Calculated properties

formula & system & method & remark & standard Gibbs energy change at 25 °C [kJ/mol] \\
\hline
the aqueous conversion of [AsO(OH)3] (tetrahedral, singlet) to [As(OH)5] (trigonal bipyramidal, singlet) & balanced by liquid water & r²SCAN-D4/SMD//B3LYP-D4 with no outer waters & not checked against measurements & 11.0 \\
aqueous conversion of [SiF(OH)4]⁻ (trigonal bipyramidal, singlet) to [SiOF(OH)2]⁻ (tetrahedral, singlet) & balanced by liquid water & r²SCAN-D4/SMD//B3LYP-D4 with no outer waters & not checked against measurements & 6.4 \\
conversion of singlet distorted octahedral [Zr(OH)4(H2O)2] to singlet trigonal bipyramidal [Zr(OH)4(H2O)] in aqueous solution & balanced by liquid water & PBE0-D3(BJ)/SMD//B3LYP-D4 with no outer waters & not checked against measurements & 0.7 \\
aqueous conversion of [Zn(C3H4N2)(H2O)5]²⁺ (octahedral, singlet, ligand bound by 1 ring N, protonated at ring N) to [Zn(C3H4N2)(H2O)4]²⁺ (trigonal bipyramidal, singlet, ligand bound by 1 ring N, protonated at ring N) & balanced by liquid water; ligand, in any protonation state: imidazole & ωB97M-V/SMD//B3LYP-D4 with 12 explicit outer waters and a learned potential's vibrations & not checked against measurements; unsure by about 10 kJ/mol & 4.0 \\
aqueous conversion of [AlF3(OH)]⁻ (tetrahedral, singlet) to [AlF3(OH)(H2O)]⁻ (trigonal bipyramidal, singlet) & balanced by liquid water & ωB97M-V/SMD//B3LYP-D4 with no outer waters & not checked against measurements & 25.3 \\
the aqueous conversion of [Bi(NH3)4(H2O)4]³⁺ (distorted dodecahedral, singlet) to [Bi(NH3)4]³⁺ (seesaw, singlet) & balanced by liquid water & LC-ωPBE-D3(BJ)/SMD//B3LYP-D4 with no outer waters & not checked against measurements & -5.4 \\
aqueous conversion of [Cu(C4H2O4)(H2O)3] (square pyramidal, doublet, ligand bound by 2 carboxyl O) to [Cu(C4H2O4)(H2O)2] (square planar, doublet, ligand bound by 2 carboxyl O) & balanced by liquid water; ligand, in any protonation state: maleate & LC-ωPBE-D3(BJ)/SMD//B3LYP-D4 with no outer waters & not checked against measurements & 2.4 \\
aqueous conversion of [Bi(C3H4N2)(H2O)7]³⁺ (dodecahedral, singlet, ligand bound by 1 ring N, protonated at ring N) to [Bi(C3H4N2)(H2O)8]³⁺ (capped square antiprismatic, singlet, ligand bound by 1 ring N, protonated at ring N) & balanced by liquid water; ligand, in any protonation state: pyrazole & ωB97M-V/SMD//B3LYP-D4 with no outer waters & not checked against measurements & 9.8 \\
aqueous conversion of [Ni(C6H4O2)(OH)(H2O)3]⁻ (octahedral, triplet, ligand bound by 2 phenolic O) to [Ni(C6H4O2)(OH)(H2O)2]⁻ (square pyramidal, triplet, ligand bound by 2 phenolic O) & balanced by liquid water; ligand, in any protonation state: catecholate & PBE0-D3(BJ)/SMD//B3LYP-D4 with no outer waters & not checked against measurements & 1.8 \\
aqueous conversion of [Hf(SO4)(OH)2(H2O)3] (distorted octahedral, singlet, ligand bound by 1 sulfuryl O) to [Hf(SO4)(OH)2(H2O)2] (octahedral, singlet, ligand bound by 2 sulfuryl O) & balanced by liquid water; ligand, in any protonation state: sulfate & PBE0-D3(BJ)/SMD//B3LYP-D4 with no outer waters & not checked against measurements & 7.6 \\
aqueous conversion of [Bi(NH3)4(H2O)4]³⁺ (distorted dodecahedral, singlet) to [Bi(NH3)4(H2O)3]³⁺ (pentagonal bipyramidal, singlet) & balanced by liquid water & LC-ωPBE-D3(BJ)/SMD//B3LYP-D4 with no outer waters & not checked against measurements & -6.3 \\
aqueous conversion of [RuF2(OH)2(H2O)2]⁻ (octahedral, doublet) to [RuF2(OH)2]⁻ (square planar, quartet) & balanced by liquid water & LC-ωPBE-D3(BJ)/SMD//B3LYP-D4 with no outer waters & not checked against measurements & -16.2 \\
aqueous conversion of [RuF(OH)4(H2O)]⁻ (octahedral, triplet) to [RuF(OH)4]⁻ (trigonal bipyramidal, singlet) & balanced by liquid water & LC-ωPBE-D3(BJ)/SMD//B3LYP-D4 with no outer waters & not checked against measurements & 24.2 \\
aqueous conversion of [Ce(C4H4O6)(H2O)6]²⁺ (square antiprismatic, singlet, ligand bound by 1 alcohol O and 1 carboxyl O, protonated at alcohol O and carboxyl O) to [Ce(C4H4O6)(H2O)7]²⁺ (tricapped trigonal prismatic, singlet, ligand bound by 1 alcohol O and 1 carboxyl O, protonated at alcohol O and carboxyl O) & balanced by liquid water; ligand, in any protonation state: L-tartrate & PBE0-D3(BJ)/SMD//B3LYP-D4 with no outer waters & not checked against measurements & 15.1 \\
aqueous conversion of [Y(HO2)(OH)(H2O)5]⁺ (distorted dodecahedral, singlet, ligand bound by 1 O and 1 OH, protonated at coordinated O) to [Y(HO2)(OH)(H2O)4]⁺ (pentagonal bipyramidal, singlet, ligand bound by 1 O and 1 OH, protonated at coordinated O) & balanced by liquid water; ligand, in any protonation state: peroxide & ωB97M-V/SMD//B3LYP-D4 with no outer waters & not checked against measurements & -1.9 \\
aqueous conversion of [Co(C6H4O2)(H2O)4] (octahedral, quartet, ligand bound by 2 phenolic O) to [Co(C6H4O2)(H2O)3] (trigonal bipyramidal, quartet, ligand bound by 2 phenolic O) & balanced by liquid water; ligand, in any protonation state: catecholate & PBE0-D3(BJ)/SMD//B3LYP-D4 with no outer waters & not checked against measurements & -4.9 \\
the aqueous conversion of [TiO(C2H4O2)(H2O)4]²⁺ (octahedral, singlet, ligand bound by 1 carboxyl O, protonated at carboxyl O) to [TiO(C2H4O2)(H2O)5]²⁺ (pentagonal bipyramidal, singlet, ligand bound by 1 carboxyl O, protonated at carboxyl O) & balanced by liquid water; ligand, in any protonation state: acetate & ωB97M-V/SMD//B3LYP-D4 with 12 explicit outer waters and a learned potential's vibrations & not checked against measurements; unsure by about 10 kJ/mol & 28.0 \\
the aqueous conversion of [Hf(C4H4O6)(H2O)6]²⁺ (square antiprismatic, singlet, ligand bound by 1 alcohol O and 1 carboxyl O, protonated at alcohol O and carboxyl O) to [Hf(C4H4O6)(H2O)5]²⁺ (dodecahedral, singlet, ligand bound by 1 alcohol OH and 2 carboxyl O, protonated at alcohol O and coordinated alcohol O) & balanced by liquid water; ligand, in any protonation state: L-tartrate & ωB97M-V/SMD//B3LYP-D4 with 12 explicit outer waters and a learned potential's vibrations & not checked against measurements; unsure by about 10 kJ/mol & 10.0 \\
aqueous conversion of [B(H3SiO4)(OH)3]⁻ (tetrahedral, singlet, ligand bound by 1 O, protonated at O ×3) to [BO(H3SiO4)(OH)]⁻ (trigonal planar, singlet, ligand bound by 1 O, protonated at O ×3) & balanced by liquid water; ligand, in any protonation state: silicate & ωB97M-V/SMD//B3LYP-D4 with no outer waters & not checked against measurements & 12.5 \\
aqueous conversion of [Ce(OH)(H2O)7]²⁺ (dodecahedral, doublet) to [Ce(OH)(H2O)5]²⁺ (octahedral, doublet) & balanced by liquid water & ωB97M-V/SMD//B3LYP-D4 with no outer waters & not checked against measurements & 9.3 \\
aqueous conversion of [Zr(OH)5(H2O)]⁻ (distorted octahedral, singlet) to [Zr(OH)5]⁻ (trigonal bipyramidal, singlet) & balanced by liquid water & ωB97M-V/SMD//B3LYP-D4 with no outer waters & not checked against measurements & 1.7 \\
aqueous conversion of [Fe(C2H8N2)(OH)(H2O)3]²⁺ (octahedral, sextet, ligand bound by 2 amine N) to [Fe(C2H9N2)(OH)2(H2O)3]²⁺ (octahedral, sextet, ligand bound by 1 amine N, protonated at amine N) & balanced by liquid water; ligand, in any protonation state: ethylenediamine & ωB97M-V/SMD//B3LYP-D4 with 12 explicit outer waters and a learned potential's vibrations & not checked against measurements; unsure by about 10 kJ/mol & 21.0 \\
aqueous conversion of [Ga(C3H2O4)2(H2O)2]⁻ (octahedral, singlet, ligand bound by 4 carboxyl O) to [Ga(C3H2O4)(C3H3O4)(OH)(H2O)2]⁻ (octahedral, singlet, ligand bound by 3 carboxyl O, protonated at carboxyl O) & balanced by liquid water; ligand, in any protonation state: malonate & ωB97M-V/SMD//B3LYP-D4 with no outer waters & not checked against measurements & 33.1 \\
the aqueous conversion of [Ga(C2H3O2)(H2O)5]²⁺ (octahedral, singlet, ligand bound by 1 carboxyl O) to [Ga(C2H3O2)(H2O)4]²⁺ (octahedral, singlet, ligand bound by 2 carboxyl O) & balanced by liquid water; ligand, in any protonation state: acetate & r²SCAN-D4/SMD//B3LYP-D4 with no outer waters & not checked against measurements & 18.6 \\